a test of r2SCAN's magnetic order (no splitting calculated) gives KCu2Mg2V3O12 (space group C2/c) a mean altermagnetic splitting in HSE06 of 0.000 eV.
a test of r2SCAN's magnetic order (no splitting calculated) gives Cu2SiO4 (space group I41/amd) a mean altermagnetic splitting in HSE06 of 0.000 eV.
a test of r2SCAN+U's magnetic order (no splitting calculated) predicts that BaErFe4O7 (space group C2) has a mean altermagnetic splitting in HSE06 of 0.000 eV.
a test of r2SCAN+U's magnetic order (no splitting calculated) gives Li2Co3MnO8 (space group R-3m) a mean altermagnetic splitting in HSE06 of 0.000 eV.
a study of an altermagnet's splitting in HSE06 (with r2SCAN+U's k-mesh correction) predicts that Mn2OBr2 (space group I-4m2) (remark: from a coarse k-mesh) has a mean altermagnetic splitting in HSE06 of 0.075 eV.
a test of r2SCAN's magnetic order (no splitting calculated) predicts that Na2CoGeO4 (space group Pc) has a mean altermagnetic splitting in HSE06 of 0.000 eV.
a test of r2SCAN+U+rVV10's magnetic order (no splitting calculated) predicts that α-CoI2 (space group P-3m1) has a mean altermagnetic splitting in HSE06 of 0.000 eV.
a study of an altermagnet's splitting in HSE06 (with r2SCAN+rVV10's k-mesh correction) predicts that FeSbO4 (space group I41md) (remark: from a coarse k-mesh) has a mean altermagnetic splitting in HSE06 of 0.174 eV.
a study of an altermagnet's splitting in HSE06 (with r2SCAN's k-mesh correction) predicts that Mg4Ni2GeO8 (space group I4/mmm) (remark: from a coarse k-mesh) has a mean altermagnetic splitting in HSE06 of 0.068 eV.
a test of r2SCAN's magnetic order (no splitting calculated) gives Ba4Ru3O10 (space group Cmce) a mean altermagnetic splitting in HSE06 of 0.000 eV.
HSE gives Fe2GeSe5 (space group C2) (remark: from a coarse k-mesh) a mean altermagnetic splitting in HSE06 of 0.078 eV.
a study of an altermagnet's splitting in HSE06 (with r2SCAN+U+rVV10's k-mesh correction) predicts that InCrCl3 (space group Cc) (remark: from a coarse k-mesh) has a mean altermagnetic splitting in HSE06 of 0.064 eV.
a test of r2SCAN+U's magnetic order (no splitting calculated) predicts that PrMnGeO5 (space group P-1) has a mean altermagnetic splitting in HSE06 of 0.000 eV.
a test of r2SCAN+U's magnetic order (no splitting calculated) predicts that MnAsO4 (space group P21/c) has a mean altermagnetic splitting in HSE06 of 0.000 eV.
a study of an altermagnet's splitting in HSE06 (with r2SCAN+U's k-mesh correction) gives CoF3 (space group I41/a) a mean altermagnetic splitting in HSE06 of 0.054 eV.
a study of an altermagnet's splitting in HSE06 (with r2SCAN+U's k-mesh correction) gives PbNiO3 (space group R3c) (remark: from a coarse k-mesh) a mean altermagnetic splitting in HSE06 of 0.030 eV.
a test of r2SCAN+U's magnetic order (no splitting calculated) gives pyrochlore FeF3 a mean altermagnetic splitting in HSE06 of 0.000 eV.
a study of an altermagnet's splitting in HSE06 (with r2SCAN's k-mesh correction) predicts that TlCuMnO2 (space group Ima2) (remark: from a coarse k-mesh) has a mean altermagnetic splitting in HSE06 of 0.055 eV.
a test of r2SCAN's magnetic order (no splitting calculated) gives NaMn2CuAs2 (space group P4/nmm) a mean altermagnetic splitting in HSE06 of 0.000 eV.
a study of an altermagnet's splitting in HSE06 (with r2SCAN+U's k-mesh correction) predicts that ScMoO2(OH)2 (space group Fdd2) has a mean altermagnetic splitting in HSE06 of 0.042 eV.
a test of r2SCAN+rVV10's magnetic order (no splitting calculated) gives K2OsCl4F2 (space group I4/mmm) a mean altermagnetic splitting in HSE06 of 0.000 eV.
a study of an altermagnet's splitting in HSE06 (with r2SCAN+U's k-mesh correction) gives MnFeO2(OH)2 (space group Fdd2) (remark: from a coarse k-mesh) a mean altermagnetic splitting in HSE06 of 0.129 eV.
a study of an altermagnet's splitting in HSE06 (with r2SCAN's k-mesh correction) predicts that Ni3O4 (space group Cmmm) has a mean altermagnetic splitting in HSE06 of 0.089 eV.
a study of an altermagnet's splitting in HSE06 (with r2SCAN+U's k-mesh correction) gives Ni2CrF6 (space group P42/mnm) a mean altermagnetic splitting in HSE06 of 0.037 eV.
a test of r2SCAN+U's magnetic order (no splitting calculated) predicts that Li2CoBr4 (space group Cmmm) has a mean altermagnetic splitting in HSE06 of 0.000 eV.
a test of r2SCAN's magnetic order (no splitting calculated) predicts that IrOF3 (space group Cc) has a mean altermagnetic splitting in HSE06 of 0.000 eV.
a test of r2SCAN+U's magnetic order (no splitting calculated) gives Cs2TlFeF6 (space group Fm-3m) a mean altermagnetic splitting in HSE06 of 0.000 eV.
a test of r2SCAN's magnetic order (no splitting calculated) predicts that Li2Mn2OTe2 (space group P21/m) has a mean altermagnetic splitting in HSE06 of 0.000 eV.
a test of r2SCAN+U's magnetic order (no splitting calculated) predicts that Mn2O(PO4) (space group C2/c) has a mean altermagnetic splitting in HSE06 of 0.000 eV.
a test of r2SCAN+rVV10's magnetic order (no splitting calculated) predicts that BaAgF4 (space group I4/mcm) has a mean altermagnetic splitting in HSE06 of 0.000 eV.
a study of an altermagnet's splitting in HSE06 (with r2SCAN+U's k-mesh correction) gives Fe3BO6 (space group Pnma) (remark: from a coarse k-mesh) a mean altermagnetic splitting in HSE06 of 0.024 eV.
a test of r2SCAN+rVV10's magnetic order (no splitting calculated) gives Cs3MnI5 (space group I4/mcm) a mean altermagnetic splitting in HSE06 of 0.000 eV.